Relaxed structures from a DFT study of Er on Al's site in GaAl7N8 (Cm)

They can include metastable forms and reference structures, such as a clean host or a free molecule. Learned potentials proposed many of the starting structures, and made any amorphous part.

A periodic cell (Al27ErGa4N32, charge -4, atomic moments summing to 1 μB), relaxed in r2SCAN with forces of up to 0.40 eV/Å left:
64
Lattice="-5.0094 -6.2314 -5.3961 5.0094 -6.2314 5.3961 -5.0098 -6.2314 5.3975" pbc="T T T"
Al -5.04 -7.783 -2.763
N -4.412 -9.377 -1.928
Al -2.54 -9.356 -1.85
Al -2.492 -6.3 -1.729
Al -2.453 -3.059 -1.732
N -4.344 -6.478 -1.641
Ga -4.921 -9.292 -0.06
N -2.043 -9.297 -0.077
N -6.829 -9.195 -0.088
Ga -0.019 -6.276 0.028
Al -0.002 -3.075 0.021
Ga 0.047 -12.199 0.051
Al -5.029 -6.281 0.051
N -1.955 -6.238 0.072
N -1.904 -3.09 0.073
Al -2.014 -11.011 0.812
Al -6.97 -10.915 0.833
N -4.926 -10.901 0.939
N 0.618 -7.864 0.889
Al -2.531 -7.823 0.918
Al -2.545 -4.669 0.936
N 0.581 -4.644 0.872
N 0.681 -1.616 0.9
N -4.396 -7.761 0.982
Er 0.242 -10.917 2.545
Al -0.057 -4.662 2.639
Al -5.055 -14.063 2.745
N -6.922 -14.03 2.695
N -1.942 -14.026 2.688
N -2.161 -10.922 2.709
Al -5.009 -7.785 2.731
N -1.918 -7.845 2.683
Al -0.036 -7.803 2.655
N -1.938 -4.659 2.708
Al -5.012 -10.916 2.757
N -6.948 -10.921 2.862
N 0.495 -6.209 3.408
N -4.308 -6.292 3.521
N -4.43 -15.58 3.589
Al -2.544 -15.573 3.622
N -4.444 -12.508 3.592
Al -2.544 -12.478 3.585
Al -2.574 -9.373 3.571
N -4.476 -9.336 3.629
Al -2.446 -6.266 3.618
Al 2.383 -6.213 3.553
N 0.712 -9.118 3.712
N -1.727 -6.376 5.318
Al -4.993 -15.761 5.411
N -1.93 -12.46 5.396
N -1.985 -9.388 5.366
Ga -0.051 -9.376 5.437
Al 0.25 -6.28 5.364
N 2.221 -6.236 5.368
N -3.749 -17.036 6.045
Al -2.506 -14.041 6.286
Al -2.54 -10.915 6.272
Al -2.463 -7.78 6.264
Al 2.386 -7.783 6.331
N 0.577 -10.973 6.353
N 0.517 -7.879 6.422
N -1.89 -13.992 8.098
N -1.944 -10.915 8.05
Al -0.036 -10.954 8.212

A periodic cell (Al27ErGa4N32, charge -3, atomic moments summing to 0.6 μB), relaxed in r2SCAN with forces of up to 0.34 eV/Å left:
64
Lattice="-5.0094 -6.2314 -5.3961 5.0094 -6.2314 5.3961 -5.0098 -6.2314 5.3975" pbc="T T T"
Al -5.029 -7.837 -2.713
N -4.396 -9.406 -1.904
Al -2.523 -9.37 -1.846
N -4.358 -6.48 -1.664
Al -2.499 -6.302 -1.74
Al -2.452 -3.065 -1.741
N -1.993 -9.325 -0.076
N -6.831 -9.196 -0.092
Ga -4.926 -9.294 -0.043
Al -5.026 -6.284 0.035
Ga -0.014 -6.247 0.02
Al -0.001 -3.064 0.028
Al 0.045 -9.448 0.059
N -1.951 -6.246 0.059
N -1.898 -3.093 0.063
Al -2.077 -11.012 0.829
Al -6.98 -10.911 0.83
N -4.887 -10.904 0.941
Al -2.52 -7.831 0.911
N 0.633 -7.82 0.89
Al -2.532 -4.673 0.915
N 0.586 -4.624 0.888
N 0.667 -1.58 0.93
N -4.386 -7.756 0.985
Er 0.232 -10.907 2.531
Al -0.057 -7.81 2.648
Al -0.07 -4.674 2.649
Al -5.06 -14.061 2.748
N -6.926 -14.04 2.7
N -1.93 -14.026 2.68
N -2.143 -10.932 2.709
Al -5.016 -7.774 2.736
N -1.948 -7.83 2.691
N -1.956 -4.662 2.703
N -6.954 -10.925 2.843
Al -5.018 -10.913 2.757
N 0.481 -6.222 3.411
Al 2.358 -6.24 3.526
N -4.455 -15.598 3.603
Al -2.552 -15.576 3.619
N -4.439 -12.505 3.588
Al -2.542 -12.482 3.592
Al -2.575 -9.375 3.573
N -4.475 -9.328 3.634
Al -2.475 -6.253 3.631
N -4.382 -6.244 3.572
N 0.708 -9.129 3.697
N -1.738 -6.367 5.325
N 2.252 -6.25 5.343
N -1.922 -12.454 5.397
N -1.993 -9.383 5.375
Ga -0.055 -9.363 5.421
Al 0.249 -6.282 5.358
Ga -4.915 -18.504 5.489
N -3.767 -17.033 6.016
Al -2.494 -14.031 6.285
N 0.59 -10.969 6.317
Al -2.532 -10.917 6.286
Al -2.456 -7.777 6.276
Al 2.385 -7.797 6.32
N 0.52 -7.876 6.422
N -1.892 -14.002 8.089
N -1.913 -10.934 8.073
Al -0.007 -10.933 8.121

A periodic cell (Al27ErGa4N32, charge -1, atomic moments summing to 0.6 μB), relaxed in r2SCAN with forces of up to 0.13 eV/Å left:
64
Lattice="-5.0094 -6.2314 -5.3961 5.0094 -6.2314 5.3961 -5.0098 -6.2314 5.3975" pbc="T T T"
Al -5.011 -7.757 -2.738
N -4.382 -9.348 -1.863
Al -2.495 -9.347 -1.814
Al -2.45 -6.286 -1.752
Al -2.445 -3.068 -1.765
N -4.286 -6.447 -1.62
N -1.9 -9.353 0.002
N -6.91 -9.307 -0.022
Ga -4.984 -9.31 -0.03
N -1.921 -6.238 0.05
Ga 0.008 -6.233 0.029
N -1.881 -3.121 0.042
Al 0.015 -3.142 0.021
Ga -0.045 -12.474 0.137
Al -4.982 -6.28 0.07
Al -7.416 -10.893 0.845
N -4.456 -10.923 0.901
Al -2.568 -10.914 0.888
Al -2.49 -7.803 0.933
N 0.621 -7.823 0.931
Al -2.5 -4.675 0.926
N 0.634 -4.659 0.928
N 0.691 -1.682 0.905
N -4.371 -7.786 0.993
N -6.874 -14.034 2.699
Al -5 -14.014 2.691
N -1.924 -14.034 2.711
Er 0.065 -10.955 2.655
N -6.951 -10.913 2.715
Al -5.004 -10.905 2.703
N -2.136 -10.886 2.705
Al -5.01 -7.779 2.744
N -1.897 -7.797 2.725
Al 0.008 -7.738 2.722
N -1.907 -4.676 2.719
Al -0.006 -4.652 2.696
N -4.412 -15.554 3.549
Al -2.514 -15.579 3.596
N -4.431 -12.473 3.583
Al -2.538 -12.478 3.598
N -4.468 -9.346 3.621
Al -2.57 -9.333 3.612
N -4.403 -6.245 3.606
Al -2.512 -6.235 3.624
N 0.588 -6.181 3.572
Al 2.485 -6.224 3.566
N 0.722 -9.13 3.684
Al -4.989 -15.541 5.33
N -1.892 -12.465 5.396
N -1.928 -9.364 5.387
Ga 0.017 -9.327 5.433
N -1.859 -6.258 5.395
Al 0.031 -6.236 5.375
N 2.966 -6.235 5.356
N -4.221 -17.02 6.04
Al -2.491 -14.024 6.302
Al -2.484 -10.909 6.302
N 0.619 -10.946 6.339
Al -2.465 -7.805 6.3
Al 2.504 -7.782 6.309
N 0.619 -7.734 6.34
N -1.882 -13.999 8.084
N -1.886 -10.904 8.093
Al 0.012 -10.921 8.131

A periodic cell (Al27ErGa4N32, charge +1, atomic moments summing to 0.8 μB), relaxed in r2SCAN with forces of up to 0.13 eV/Å left:
64
Lattice="-5.0094 -6.2314 -5.3961 5.0094 -6.2314 5.3961 -5.0098 -6.2314 5.3975" pbc="T T T"
Al -5.014 -7.864 -2.68
N -4.377 -9.399 -1.836
Al -2.483 -9.363 -1.808
Al -2.451 -6.292 -1.764
Al -2.449 -3.069 -1.758
N -4.324 -6.477 -1.644
N -1.973 -12.457 -0.001
N -1.91 -9.357 -0.001
N -6.956 -9.325 -0.015
Ga -5.005 -9.343 -0.011
N -1.95 -6.241 0.041
Ga 0.001 -6.23 0.028
N -1.891 -3.115 0.04
Al 0 -3.116 0.032
Al -5.012 -6.288 0.072
Al -7.44 -10.912 0.85
N -4.461 -10.946 0.92
Al -2.567 -10.902 0.891
Al -2.495 -7.812 0.922
N 0.603 -7.842 0.931
Al -2.505 -4.668 0.915
N 0.619 -4.643 0.932
N 0.607 -1.574 0.938
N -4.383 -7.806 0.967
N -6.901 -14.043 2.692
Al -5.014 -14.015 2.684
N -1.902 -14.014 2.711
N -6.992 -10.914 2.711
Al -5.028 -10.906 2.715
N -2.086 -10.905 2.701
Er 0.093 -10.948 2.689
Al -5.018 -7.803 2.712
N -1.904 -7.806 2.714
Al -0.003 -7.743 2.717
N -1.91 -4.672 2.708
Al -0.012 -4.684 2.697
N -4.415 -15.562 3.541
N -4.38 -6.246 3.517
Al -2.517 -15.578 3.585
N -4.447 -12.474 3.58
Al -2.55 -12.478 3.611
N -4.472 -9.347 3.629
Al -2.57 -9.339 3.607
Al -2.489 -6.237 3.594
N 0.592 -6.201 3.595
Al 2.492 -6.227 3.587
N 0.696 -9.161 3.666
Al -5.011 -15.546 5.32
Ga -5.027 -6.258 5.337
N -1.913 -12.468 5.401
N -1.975 -9.35 5.397
Ga -0.018 -9.321 5.439
N -1.891 -6.258 5.385
Al 0.005 -6.246 5.384
N -4.296 -17.091 6.043
Al -2.503 -14.02 6.31
Al -2.495 -10.912 6.305
N 0.605 -10.949 6.303
Al -2.508 -7.787 6.304
Al 2.509 -7.787 6.312
N 0.623 -7.734 6.332
N -1.893 -14.003 8.094
N -1.891 -10.915 8.095
Al 0.01 -10.909 8.089

A periodic cell (Al55ErGa8N64), relaxed in r2SCAN:
128
Lattice="-10.0192 -6.2314 0.0014 10.0192 -6.2314 -0.0014 -0.0004 -6.2314 10.7936" pbc="T T T"
N -1.896 -9.35 0
Al 0.005 -9.348 0.001
N -6.907 -6.232 0.011
Al -4.992 -6.231 0
N 3.102 -6.232 0.001
N 8.056 -6.232 -0.001
Ga 10.012 -6.231 0.001
N -1.897 -3.113 0
Al 0.005 -3.114 0.001
Al -2.519 -10.899 0.899
N 0.618 -10.874 0.926
Al 2.516 -10.863 0.859
Al -7.503 -7.833 0.86
N -4.365 -7.759 0.899
Al -2.485 -7.793 0.895
N 0.612 -7.823 0.927
Al 2.513 -7.781 0.906
N 5.611 -7.758 0.917
Al 7.5 -7.796 0.897
N -4.365 -4.703 0.899
Al -2.485 -4.671 0.895
Al 2.512 -4.683 0.906
N 5.611 -4.704 0.916
N 0.612 -4.639 0.928
N 0.618 -1.588 0.926
N 3.2 -10.691 2.574
N -6.82 -8.005 2.575
N -1.934 -10.882 2.686
Al -0.055 -10.884 2.689
Al 5.053 -10.848 2.665
Al -4.967 -7.847 2.666
N -1.914 -7.786 2.705
Al -0.009 -7.788 2.703
Al 5.015 -7.777 2.703
N 8.085 -7.813 2.685
Al 9.965 -7.81 2.688
N 3.115 -7.741 2.699
N -1.915 -4.677 2.705
Al -0.009 -4.675 2.703
N 3.115 -4.723 2.698
Al 5.015 -4.686 2.703
Al -2.469 -12.463 3.596
N 0.374 -12.463 3.604
Er 2.554 -12.463 3.594
Al -7.492 -9.415 3.578
N -4.401 -9.365 3.612
Al -2.516 -9.349 3.602
N 0.622 -9.347 3.559
Al 2.527 -9.281 3.577
N 5.619 -9.329 3.611
Al 7.504 -9.346 3.6
N -4.462 -6.232 3.557
Al -2.527 -6.232 3.597
N 0.58 -6.231 3.601
Al 2.486 -6.232 3.598
N 5.648 -6.231 3.564
N 0.622 -3.116 3.559
Ga 0.003 -15.574 5.399
N -1.948 -12.463 5.426
Al -0.059 -12.462 5.426
N -1.948 -9.353 5.398
N 3.099 -9.353 5.396
N -6.921 -9.341 5.397
Al -5.007 -9.347 5.4
Ga 0.003 -9.35 5.399
Al 5.012 -9.346 5.399
N 8.071 -9.341 5.397
N -1.92 -6.231 5.395
Al -0.007 -6.231 5.397
N 3.048 -6.231 5.396
Ga 5.007 -6.231 5.392
Ga 5.048 -12.462 5.458
N 3.135 -12.463 5.648
Al -2.521 -14.023 6.312
N 0.614 -13.984 6.323
Al -7.514 -10.905 6.305
N -4.41 -10.87 6.325
Al -2.521 -10.903 6.312
N 0.614 -10.94 6.322
N 5.646 -10.853 6.332
Al 7.529 -10.899 6.308
N -4.374 -7.84 6.333
Al -2.49 -7.796 6.309
N 0.61 -7.753 6.322
Al 2.505 -7.789 6.303
N 5.61 -7.823 6.323
N 0.61 -4.709 6.321
Al 2.511 -14.043 6.37
Al 2.51 -10.882 6.37
N -1.901 -14.019 8.101
Al -0.003 -14.019 8.101
N 3.118 -14.044 8.137
N -6.915 -10.904 8.099
Al -5.013 -10.904 8.101
N -1.901 -10.907 8.1
Al -0.003 -10.906 8.101
N 3.117 -10.882 8.137
Al 5.014 -10.895 8.105
N 8.126 -10.911 8.1
Al -5.005 -7.799 8.107
N -1.894 -7.784 8.101
Al 0.001 -7.785 8.102
N 3.105 -7.791 8.098
Al 5.006 -7.791 8.099
Al 0.002 -4.678 8.102
Al -2.485 -15.581 8.995
N 0.587 -15.581 8.993
Al 2.489 -15.582 8.987
Al -7.497 -12.463 8.998
N -4.418 -12.463 8.991
Al -2.513 -12.463 8.99
N 0.63 -12.463 8.951
Al 2.529 -12.463 8.997
N 5.6 -12.463 8.991
Al 7.504 -12.463 8.99
N -4.377 -9.353 8.956
Al -2.485 -9.346 8.995
N 0.587 -9.345 8.993
Al 2.489 -9.344 8.987
N 5.642 -9.341 8.955
N 0.628 -6.231 8.962
N 3.051 -15.553 10.756
N -1.94 -12.463 10.786
Ga 0.01 -12.462 10.787
Al 5.004 -12.463 10.791
N 3.05 -9.373 10.757
Ga -5.018 -9.347 10.783
Ga 5.001 -9.347 10.782

A periodic cell (Al27ErGa4N32), relaxed in HSE06 with forces of up to 0.22 eV/Å left:
64
Lattice="-5.0094 -6.2314 -5.3961 5.0094 -6.2314 5.3961 -5.0098 -6.2314 5.3975" pbc="T T T"
Al -5.076 -7.806 -2.709
Al -2.477 -9.408 -1.817
N -4.379 -9.331 -1.841
N -4.655 -6.23 -1.796
Er -2.452 -6.232 -1.803
Ga -10.011 -12.462 0.002
N -6.916 -12.461 0.028
Al -5.007 -12.462 0.003
N -6.952 -9.302 -0.031
Ga -5.008 -9.331 -0.009
N -1.903 -9.332 -0.002
N -1.904 -3.128 -0.002
Ga 0.042 -6.23 0.062
N -1.87 -6.23 0.275
Al -7.503 -10.851 0.856
N -4.379 -10.927 0.884
Al -2.501 -10.899 0.879
N 0.612 -10.872 0.926
N -4.397 -7.751 0.929
N 0.627 -7.839 0.942
N 0.628 -4.621 0.942
N 0.613 -1.588 0.925
Al -2.495 -7.812 0.985
Al -2.495 -4.648 0.985
N -6.814 -14.247 2.566
N -6.814 -10.676 2.566
Al -4.96 -14.075 2.663
N -1.958 -14.032 2.678
N -1.959 -10.891 2.678
Al -0.068 -10.886 2.687
Al -4.96 -10.848 2.663
Al -5.006 -7.775 2.713
Al 0.004 -7.794 2.715
Al 0.004 -4.666 2.715
N -1.889 -7.81 2.76
N -1.889 -4.65 2.76
N -4.403 -15.6 3.611
Al -2.52 -15.568 3.6
N -4.459 -12.461 3.556
Al -2.506 -12.462 3.591
Al -2.52 -9.355 3.599
N 0.63 -9.361 3.555
N -4.404 -9.323 3.611
Al 2.532 -9.283 3.579
N -4.368 -6.23 3.57
Al -2.475 -6.23 3.615
N 0.589 -6.23 3.6
Al 2.492 -6.23 3.6
Al -5.005 -15.573 5.401
N -1.959 -12.461 5.41
Al -0.063 -12.461 5.425
N -1.943 -9.39 5.364
Ga 0.001 -9.36 5.387
Al -5.005 -9.35 5.401
N 3.068 -6.23 5.392
Al -2.501 -14.016 6.316
Al -2.5 -10.907 6.317
N 0.613 -10.94 6.325
Al -2.494 -7.841 6.252
N 0.631 -7.765 6.281
Al 2.508 -7.792 6.275
N -1.891 -13.971 8.102
N -1.891 -10.952 8.102
Al 0.004 -10.917 8.109

A periodic cell (Al27ErGa4N32, charge +1, net moment 1 μB), relaxed in HSE06 with forces of up to 0.24 eV/Å left:
64
Lattice="-5.0094 -6.2314 -5.3961 5.0094 -6.2314 5.3961 -5.0098 -6.2314 5.3975" pbc="T T T"
Al -5.058 -7.797 -2.716
Al -2.491 -9.402 -1.829
N -4.385 -9.332 -1.849
N -4.593 -6.231 -1.794
Er -2.394 -6.229 -1.719
N -6.916 -12.462 0.014
N -6.961 -9.315 -0.029
Ga -5.018 -9.341 -0.021
N -1.909 -9.327 -0.017
N -1.909 -3.133 -0.017
N -1.822 -6.23 0.433
Al -7.515 -10.872 0.855
N -4.378 -10.928 0.879
Al -2.498 -10.909 0.871
N 0.606 -10.87 0.913
N 0.623 -7.846 0.935
N -4.405 -7.749 0.914
N 0.624 -4.615 0.935
N 0.606 -1.59 0.913
Al -2.536 -7.893 1.019
Al -2.536 -4.567 1.019
N -6.837 -14.203 2.577
Al -4.968 -14.079 2.647
Al -4.968 -10.845 2.647
N -6.837 -10.721 2.578
N -1.948 -14.029 2.671
N -1.948 -10.894 2.671
Al -0.047 -10.896 2.68
Al -5.014 -7.775 2.709
Al 0.009 -7.794 2.715
Al 0.009 -4.666 2.715
N -1.888 -7.807 2.756
N -1.888 -4.654 2.757
N 0.624 -9.36 3.547
N -4.408 -15.596 3.596
Al -2.522 -15.556 3.602
N -4.476 -12.462 3.55
Al -2.502 -12.461 3.572
Al -2.522 -9.367 3.602
N -4.407 -9.328 3.596
Al 2.518 -9.29 3.567
N -4.374 -6.23 3.556
Al -2.486 -6.23 3.618
N 0.589 -6.23 3.59
Al 2.49 -6.23 3.589
Al -5.008 -15.582 5.388
Ga -4.861 -12.462 5.447
N -1.971 -12.462 5.396
Al -0.079 -12.462 5.41
N -1.951 -9.377 5.367
Ga -0.009 -9.351 5.375
Al -5.008 -9.341 5.387
Ga -5.005 -6.23 5.389
Al 0 -6.23 5.389
N 3.066 -6.23 5.378
Al -2.493 -14.024 6.311
Al -2.493 -10.9 6.311
N 0.604 -10.943 6.311
Al -2.506 -7.82 6.25
N 0.631 -7.763 6.275
Al 2.51 -7.783 6.267
N -1.896 -13.981 8.093
N -1.896 -10.943 8.093
Al -0.005 -10.917 8.105

A periodic cell (Al27ErGa4N32, charge -2), relaxed in HSE06 with forces of up to 0.10 eV/Å left:
64
Lattice="-5.0094 -6.2314 -5.3961 5.0094 -6.2314 5.3961 -5.0098 -6.2314 5.3975" pbc="T T T"
Al -5.011 -7.809 -2.73
N -4.367 -9.357 -1.884
Al -2.473 -9.4 -1.833
N -4.572 -6.243 -1.804
Er -2.311 -6.273 -1.728
Ga -5.001 -9.326 -0.055
N -6.916 -12.457 0.02
Al -5.003 -12.467 0.035
N -1.937 -12.464 0.01
Ga -10.003 -12.448 0.002
N -6.934 -9.297 -0.021
N -1.938 -9.342 0.004
Al -4.999 -6.222 0.029
N -1.904 -3.117 0.017
N -2.079 -6.18 0.414
N -4.372 -10.892 0.828
Al -2.491 -10.902 0.895
Al -7.502 -10.844 0.863
N 0.622 -10.844 0.893
N -4.424 -7.777 0.944
N 0.592 -4.729 0.875
N 0.608 -1.607 0.883
Al -2.525 -7.813 1.009
Al -2.547 -4.596 1.04
N 0.714 -7.887 1.068
N -6.849 -14.271 2.502
Al -4.915 -10.817 2.611
N -6.794 -10.687 2.578
N -1.879 -14.045 2.676
Al 0.025 -10.876 2.681
N -1.84 -10.844 2.655
Al -4.998 -7.771 2.726
Al 0.012 -4.705 2.66
Al -4.988 -13.997 2.838
N -1.875 -7.818 2.783
Al 0.023 -7.81 2.759
N -1.868 -4.628 2.791
N -4.195 -12.333 3.299
Al -2.388 -12.431 3.548
N -4.358 -15.627 3.596
Al -2.493 -15.551 3.612
Al -2.498 -9.371 3.593
N 0.656 -9.366 3.612
N -4.385 -9.31 3.599
Al 2.546 -9.294 3.599
N -4.362 -6.221 3.562
Al -2.465 -6.217 3.601
N 0.589 -6.236 3.628
Al 2.486 -6.234 3.619
Ga -5.106 -12.751 5.27
Al -5.028 -15.453 5.361
N -1.894 -12.475 5.402
Al -5.001 -9.412 5.394
N -1.967 -9.414 5.355
Ga -0.024 -9.335 5.433
Al -2.506 -7.849 6.223
Al -2.459 -14.009 6.34
Al -2.538 -10.953 6.29
N 0.614 -7.764 6.329
Al 2.491 -7.784 6.309
N 0.566 -10.905 6.353
N -1.865 -13.97 8.141
N -1.91 -10.968 8.102
Al -0.012 -10.901 8.117

A periodic cell (Al27ErGa4N32, charge -1, net moment 1 μB), relaxed in HSE06:
64
Lattice="-5.0094 -6.2314 -5.3961 5.0094 -6.2314 5.3961 -5.0098 -6.2314 5.3975" pbc="T T T"
Al -5.033 -7.804 -2.715
N -4.37 -9.346 -1.859
Al -2.471 -9.407 -1.831
Er -2.333 -6.284 -1.76
N -4.574 -6.241 -1.799
Al -2.467 -3.067 -1.807
N -6.914 -12.459 0.02
Al -5.003 -12.468 0.021
Ga -10.003 -12.449 -0.001
N -6.933 -9.302 -0.021
Ga -4.993 -9.333 -0.026
N -1.927 -9.341 0
Ga -0.015 -6.345 -0.015
N -1.899 -3.12 0.008
N -1.933 -6.188 0.358
N -4.369 -10.919 0.869
Al -2.489 -10.904 0.884
Al -7.504 -10.85 0.864
N 0.615 -10.847 0.903
N -4.397 -7.759 0.933
N 0.619 -4.672 0.909
N 0.607 -1.594 0.901
Al -2.495 -7.805 0.989
N 0.677 -7.85 0.997
Al -2.515 -4.615 1.015
N -6.838 -14.284 2.498
Al -4.938 -10.829 2.643
N -6.802 -10.695 2.577
Al -4.987 -14.056 2.75
N -1.916 -14.03 2.682
N -1.893 -10.881 2.665
Al -0.005 -10.89 2.685
Al -4.993 -7.773 2.717
Al 0.02 -7.802 2.733
Al 0.015 -4.684 2.689
N -1.875 -7.816 2.766
N -1.871 -4.635 2.778
N -4.358 -12.391 3.486
N -4.368 -15.621 3.599
Al -2.497 -15.559 3.61
Al -2.458 -12.444 3.577
Al -2.501 -9.367 3.586
N 0.647 -9.362 3.581
N -4.387 -9.315 3.603
N -4.358 -6.228 3.563
Al -2.463 -6.223 3.604
N 0.593 -6.235 3.615
Al 2.494 -6.238 3.608
N -1.948 -9.406 5.347
Al -5.022 -15.5 5.369
N -1.919 -12.468 5.406
Al -0.021 -12.458 5.415
Al -4.998 -9.378 5.396
Ga -0.005 -9.345 5.41
N 3.074 -6.233 5.396
Al -2.506 -7.849 6.218
Al -2.47 -14.014 6.33
Al -2.51 -10.926 6.304
N 0.598 -10.925 6.334
N 0.628 -7.761 6.317
Al 2.507 -7.788 6.293
N -1.871 -13.978 8.122
N -1.892 -10.967 8.102
Al 0.004 -10.914 8.11

A periodic cell (Al27ErGa4N32), relaxed in DD-RSH-CAM:
64
Lattice="-5.0094 -6.2314 -5.3961 5.0094 -6.2314 5.3961 -5.0098 -6.2314 5.3975" pbc="T T T"
Al -5.076 -7.805 -2.707
Al -2.476 -9.404 -1.822
N -4.378 -9.329 -1.842
N -4.653 -6.23 -1.794
Er -2.451 -6.23 -1.803
N -6.917 -12.462 0.026
Al -5.006 -12.461 0.002
N -6.955 -9.302 -0.032
Ga -5.008 -9.332 -0.009
N -1.904 -9.33 -0.003
N -1.904 -3.13 -0.003
Ga 0.045 -6.23 0.064
N -1.869 -6.23 0.269
N -4.378 -10.929 0.884
Al -2.503 -10.9 0.878
N 0.612 -10.873 0.928
Al -7.502 -10.849 0.86
N -4.399 -7.75 0.929
N 0.627 -7.842 0.943
N 0.627 -4.619 0.943
N 0.612 -1.588 0.928
Al -2.497 -7.805 0.984
Al -2.497 -4.654 0.984
N -6.81 -14.242 2.567
N -6.81 -10.681 2.567
Al -4.958 -14.076 2.661
N -1.958 -14.035 2.676
N -1.957 -10.888 2.675
Al -0.067 -10.887 2.689
Al -4.958 -10.847 2.661
Al -5.006 -7.774 2.712
Al 0.003 -7.798 2.715
Al 0.003 -4.663 2.715
N -1.89 -7.813 2.758
N -1.89 -4.647 2.758
N -4.403 -15.6 3.611
Al -2.52 -15.568 3.601
N -4.456 -12.462 3.554
Al -2.498 -12.461 3.591
Al -2.52 -9.355 3.601
N 0.631 -9.362 3.555
N -4.403 -9.323 3.611
Al 2.534 -9.288 3.574
N -4.368 -6.23 3.566
Al -2.476 -6.23 3.611
N 0.586 -6.23 3.597
Al 2.491 -6.23 3.599
Al -5.004 -15.575 5.403
N -1.964 -12.462 5.417
Al -0.068 -12.462 5.425
N -1.945 -9.389 5.365
Ga 0.001 -9.36 5.387
Al -5.003 -9.348 5.403
Ga -5 -6.23 5.397
N 3.067 -6.23 5.39
Al -2.503 -14.02 6.32
Al -2.503 -10.904 6.32
N 0.61 -10.942 6.325
Al -2.493 -7.843 6.256
N 0.632 -7.763 6.28
Al 2.506 -7.791 6.274
N -1.892 -13.972 8.106
N -1.892 -10.952 8.106
Al 0.003 -10.917 8.109

A periodic cell (Al27ErGa4N32, charge -1, net moment 1 μB), relaxed in DD-RSH-CAM:
64
Lattice="-5.0094 -6.2314 -5.3961 5.0094 -6.2314 5.3961 -5.0098 -6.2314 5.3975" pbc="T T T"
Al -5.039 -7.805 -2.716
N -4.368 -9.343 -1.86
Al -2.469 -9.408 -1.834
Er -2.337 -6.284 -1.763
N -4.587 -6.24 -1.799
Al -2.465 -3.066 -1.81
N -6.914 -12.459 0.02
Al -5.002 -12.468 0.021
Ga -10.001 -12.449 -0.001
N -6.935 -9.3 -0.023
Ga -4.991 -9.332 -0.025
N -1.928 -9.343 0.001
Ga -0.009 -6.339 -0.007
N -1.899 -3.121 0.007
N -1.928 -6.188 0.36
N -4.369 -10.922 0.871
Al -2.491 -10.906 0.884
Al -7.503 -10.846 0.863
N 0.616 -10.846 0.905
N -4.396 -7.756 0.934
N 0.621 -4.666 0.914
N 0.608 -1.595 0.904
N 0.677 -7.851 0.998
Al -2.494 -7.803 0.989
Al -2.513 -4.619 1.016
N -6.835 -14.289 2.493
Al -4.935 -10.829 2.644
N -6.798 -10.69 2.573
Al -4.987 -14.059 2.748
N -1.92 -14.032 2.681
N -1.896 -10.88 2.664
Al -0.01 -10.888 2.684
Al -4.993 -7.772 2.716
Al 0.022 -7.802 2.733
Al 0.015 -4.681 2.692
N -1.874 -7.816 2.765
N -1.87 -4.635 2.778
N -4.359 -12.392 3.489
N -4.368 -15.624 3.598
Al -2.498 -15.561 3.609
Al -2.458 -12.444 3.576
Al -2.501 -9.366 3.586
N 0.649 -9.362 3.578
N -4.386 -9.315 3.603
N -4.356 -6.229 3.562
Al -2.463 -6.223 3.604
N 0.594 -6.234 3.614
Al 2.496 -6.237 3.607
N -1.948 -9.407 5.344
Al -5.022 -15.5 5.369
N -1.925 -12.468 5.408
Al -0.027 -12.459 5.417
Al -4.997 -9.376 5.397
Ga -0.002 -9.346 5.409
N 3.073 -6.234 5.395
Al -2.505 -7.853 6.218
Al -2.472 -14.015 6.33
Al -2.51 -10.923 6.305
N 0.599 -10.929 6.335
N 0.629 -7.761 6.317
Al 2.505 -7.788 6.293
N -1.871 -13.976 8.122
N -1.891 -10.967 8.103
Al 0.006 -10.916 8.109

A periodic cell (Al27ErGa4N32, charge -2), relaxed in DD-RSH-CAM with forces of up to 0.18 eV/Å left:
64
Lattice="-5.0094 -6.2314 -5.3961 5.0094 -6.2314 5.3961 -5.0098 -6.2314 5.3975" pbc="T T T"
Al -5.018 -7.81 -2.73
N -4.367 -9.353 -1.882
Al -2.471 -9.402 -1.836
N -4.586 -6.243 -1.803
Al -2.462 -3.062 -1.8
Er -2.313 -6.277 -1.733
Ga -4.998 -9.326 -0.051
N -6.917 -12.457 0.021
Al -5.002 -12.468 0.035
N -1.938 -12.465 0.009
Ga -10.001 -12.446 0.003
N -6.935 -9.296 -0.024
N -1.942 -9.345 0.004
N -1.905 -3.119 0.016
N -2.068 -6.18 0.416
N -4.372 -10.896 0.831
Al -2.494 -10.904 0.894
Al -7.502 -10.84 0.863
N 0.623 -10.841 0.896
N -4.422 -7.773 0.945
N 0.596 -4.718 0.883
N 0.608 -1.606 0.886
Al -2.523 -7.81 1.008
Al -2.545 -4.601 1.041
N 0.712 -7.886 1.068
N -6.849 -14.28 2.494
Al -4.912 -10.818 2.612
N -6.789 -10.682 2.574
N -1.884 -14.047 2.675
Al 0.018 -10.875 2.68
N -1.845 -10.845 2.655
Al -4.997 -7.772 2.726
Al 0.013 -4.701 2.664
Al -4.99 -14.001 2.839
N -1.873 -7.818 2.781
Al 0.026 -7.81 2.758
N -1.867 -4.63 2.791
N -4.202 -12.334 3.311
Al -2.392 -12.431 3.546
N -4.356 -15.632 3.594
Al -2.494 -15.554 3.611
Al -2.497 -9.369 3.591
N 0.657 -9.367 3.608
N -4.383 -9.309 3.599
N -4.36 -6.224 3.561
Al -2.464 -6.218 3.601
N 0.591 -6.236 3.627
Al 2.488 -6.234 3.618
Ga -5.097 -12.738 5.284
Al -5.03 -15.45 5.357
N -1.902 -12.474 5.404
Al 0.001 -12.455 5.426
Al -5.001 -9.408 5.394
N -1.965 -9.414 5.351
Ga -0.02 -9.336 5.432
Al -2.506 -7.854 6.22
Al -2.461 -14.011 6.341
Al -2.536 -10.948 6.292
N 0.616 -7.762 6.328
Al 2.49 -7.785 6.308
N 0.568 -10.91 6.352
N -1.864 -13.97 8.141
N -1.907 -10.969 8.103
Al -0.009 -10.905 8.116
